First-principles data

formula; symmetry; case; method; harmonic average of the effective mass of holes over crystal directions [m_0]
PtZnO2; P4/nmm; sheet, 2 layers; DFT-PBE; 1.359